Computed values

We ran optB88-vdW//r2SCAN+rVV10 on the reaction [C6H5S]* + Hf(NMe2)4 → NMe2* + [C6H5S]Hf(NMe2)3* (Hf(NMe2)4 = tetrakis(dimethylamido)hafnium) at a full inhibitor layer of benzenethiol (bound by PhSH → C6H5S* + ½ H2; 1.9 per nm²) on Ru (0001), bare (supercell area of 1.57 nm²) (remark: not checked against measurements) and found that its reaction energy before product desorption, relative to the separated reactants is -0.16 eV.
We ran HSE06-D3(BJ)//r2SCAN+rVV10 on the reaction [C4H9S]* + Ru(tmm)(CO)3 → [C4H9S]Ru(tmm)(CO)2* + CO (Ru(tmm)(CO)3 = tricarbonyl(trimethylenemethane)ruthenium) at a full inhibitor layer of butanethiol (bound by BuSH + OH* → C4H9S* + H2O; 5.8 per nm²), less one molecule per cell, on hydroxylated (0001) face of hexagonal La₂O₃ at an areal OH density of 10.0 nm⁻² (supercell area of 1.20 nm²) (remark: not checked against measurements; a higher saddle may lie on the way; a spectator ligand has slipped on or left its metal; an unconfirmed saddle; other bonds change too; the slab has a lower form; the surface has many forms, and lower ones may exist) and found that its E_TS − E(separated reactants) is 2.75 eV and its activation barrier relative to the adsorbed state is 3.38 eV.
We ran transition-state theory on r2SCAN+rVV10 on the reaction RuCpEt(CO)2 → Ru(C5H5)Et(CO)* + CO* (RuCpEt(CO)2 = dicarbonyl(cyclopentadienyl)(ethyl)ruthenium) at a full inhibitor layer of butanethiol (bound by BuSH → C4H9S* + ½ H2; 5.6 per nm²) on clean TiN(100) (1.78 nm² surface unit cell, gas-phase pressure of 10 Pa) (remark: not checked against measurements; a structure isn't fully relaxed; from a constrained structure, not a true saddle; its electronic state is in doubt; other bonds change too; the reference layer relaxed to a lower form; with estimated vibrations) and found that its log10 of the frequency factor for reaction of the adsorbed molecule in s⁻¹ at 250 °C is 12.0 and its common logarithm of the forward reaction rate coefficient (per second, from the adsorbed state) at 250 °C is -39.8.
When the reaction Hf(NMe2)4 → HfC8H24N4(H)* (in which the surface's O-H bond parts, with what it took from the surface in brackets; Hf(NMe2)4 = tetrakis(dimethylamido)hafnium) at a full inhibitor layer of p-toluidine (bound by toluidine + OH* → C7H8N* + H2O; 4.2 per nm²) on amorphous HfO₂ surface with an OH density of 6.7 nm⁻² (1.19 nm² surface unit cell, gas-phase pressure of 10 Pa) is calculated with transition-state theory on HSE06-D3(BJ)//r2SCAN+rVV10 (remark: not checked against measurements; a higher saddle may lie on the way; a product has no bond to the surface, and might desorb; one patch of a glass that a learned potential made; other bonds change too; the product can fall back, so it assumes a further step that takes 1 s; with estimated vibrations), the log10 of the net rate per site in s⁻¹ at 150 °C, for this reaction in the absence of competing ones is -36.4, the log10 of the net rate per site in s⁻¹ at 250 °C, for this reaction in the absence of competing ones is -30.5 and the log10 of the net rate per site in s⁻¹ at 350 °C, for this reaction in the absence of competing ones is -27.3.
When the reaction Ru(tmm)(CO)3 → Ru(tmm)(CO)2* + CO* (Ru(tmm)(CO)3 = tricarbonyl(trimethylenemethane)ruthenium) at a full inhibitor layer of 3-hexyne (bound by hexyne → C6H9* + ½ H2; 3.0 per nm²), less one molecule per cell, on Pt (111), bare (1.67 nm² surface unit cell, gas-phase pressure of 10 Pa) is calculated with transition-state theory on r2SCAN+rVV10 (remark: not checked against measurements; from a constrained structure, not a true saddle; the top may be a constrained point on the way into the layer; with estimated vibrations), the k_B T² d ln k/dT for the reaction from the adsorbed state at 250 °C is 0.36 eV, the log10 of the frequency factor for reaction of the adsorbed molecule in s⁻¹ at 250 °C is 13.5, the common logarithm of the forward reaction rate coefficient (per second, from the adsorbed state) at 250 °C is 10.0, the log10 of the reverse rate constant in s⁻¹ at 250 °C is -0.2 and the base-10 logarithm of the per-site forward rate in s⁻¹ at 250 °C, assuming no reverse reaction is 1.8.
We ran transition-state theory on optB88-vdW//r2SCAN+rVV10 on Si3H8 adsorbed on pristine Ge(100) with tilted dimers in a p(2×2) arrangement (supercell area of 1.28 nm²) (remark: not checked against measurements) and found that its molecular desorption activation energy from the local Arrhenius slope at 250 °C is 0.62 eV, its log10(k_des/s⁻¹) for molecular desorption at 150 °C is 10.9 and its log10(k_des/s⁻¹) for molecular desorption at 250 °C is 12.4.
When the reaction MoO2Cl2 → MoO2Cl* + Cl* at a full inhibitor layer of butanethiol (bound by BuSH → C4H9S* + H*; 4.4 per nm²), less one molecule per cell, on clean NiSi(010) (Pnma setting, b the shortest axis) (supercell area of 1.13 nm²) is calculated with r2SCAN+rVV10 (remark: not checked against measurements; the reference layer relaxed to a lower form; the slab has a lower form), the reaction energy before product desorption, relative to the separated reactants is -2.74 eV.
When the reaction HfCp2Me2 → HfC11H13* + CH3* (HfCp2Me2 = bis(cyclopentadienyl)dimethylhafnium) at a full inhibitor layer of 3-hexyne (bound by hexyne → C6H9* + ½ H2; 2.7 per nm²) on Cu (111), bare (supercell area of 1.48 nm²) is calculated with rev-vdW-DF2//r2SCAN+rVV10 (remark: not checked against measurements; a higher saddle may lie on the way; a surface atom is drawn up, over an unknown barrier; an unconfirmed saddle), the E_TS − E(separated reactants) is 3.25 eV, the activation barrier relative to the adsorbed state is 3.76 eV and the transition-state energy difference between the inhibited and uninhibited surfaces (inhibited − uninhibited, each at its best site) is 3.20 eV.
We ran ωB97M-V//r2SCAN+rVV10 on H2 adsorbed on AlN(0001), with NH2 on three in four of the top Al atoms and NH3 on the rest, carrying the product of Mo(MeCp)(CO)2(NO) → Mo(MeCp)(CO)(NO)* + CO (supercell area of 1.00 nm²) (remark: not checked against measurements; the polar slab has an unscreened field) and found that its adsorption energy for molecular (undissociated) adsorption, negative if favorable is -0.13 eV.
When the reaction [C6H5N]H* + Ru(EtCp)2 → [C6H5N]Ru(EtCp)* + EtCpH (Ru(EtCp)2 = bis(ethylcyclopentadienyl)ruthenium) at a full inhibitor layer of aniline (bound by aniline + OH* → C6H6N* + H2O; 4.9 per nm²), less one molecule per cell, on wurtzite ZnO(0001) surface hydroxylated with 5.6 OH/nm² at bridging sites (1.44 nm² surface unit cell, gas-phase pressure of 10 Pa) is calculated with transition-state theory on r2SCAN+rVV10 (remark: not checked against measurements; from a constrained structure, not a true saddle; the polar slab has an unscreened field; with estimated vibrations), the log10 of the frequency factor for reaction of the adsorbed molecule in s⁻¹ at 250 °C is 13.6 and the common logarithm of the forward reaction rate coefficient (per second, from the adsorbed state) at 250 °C is -47.9.
When MoCl5 adsorbed on a full inhibitor layer of butylphosphonic acid (bound by BuPO3H2 + OH* → PC4H10O3* + H2O; 3.4 per nm²), less one molecule per cell, on amorphous MoO₃ with an OH density of 4.1 nm⁻², as a model of native Mo oxide (supercell area of 1.46 nm²) is calculated with transition-state theory on HSE06-D3(BJ)//r2SCAN+rVV10 (remark: not checked against measurements; one patch of a glass that a learned potential made; the reference layer relaxed to a lower form; with estimated vibrations), the molecular desorption activation energy from the local Arrhenius slope at 400 °C is 1.03 eV, the log10(k_des/s⁻¹) for molecular desorption at 250 °C is 7.4, the log10(k_des/s⁻¹) for molecular desorption at 400 °C is 9.7 and the log10(k_des/s⁻¹) for molecular desorption at 550 °C is 11.0.
We ran transition-state theory on rev-vdW-DF2//r2SCAN+rVV10 on the reaction RuCp2 → Ru(C5H5)* + C5H5* (opening one of the surface's Si-Si bonds; RuCp2 = bis(cyclopentadienyl)ruthenium) on Cl-terminated Si(100)-(2×1), one Cl per surface dimer atom (1.18 nm² surface unit cell, gas-phase pressure of 10 Pa) (remark: this method missed its lab check on sticking probabilities; the product can fall back, so it assumes a further step that takes 1 s; with estimated vibrations) and found that its log10 of the net rate per site in s⁻¹ at 150 °C, for this reaction in the absence of competing ones is -47.8, its log10 of the net rate per site in s⁻¹ at 250 °C, for this reaction in the absence of competing ones is -41.2, its log10 of the net rate per site in s⁻¹ at 350 °C, for this reaction in the absence of competing ones is -36.7 and its log10 of the net rate per site in s⁻¹ at 450 °C, for this reaction in the absence of competing ones is -33.4.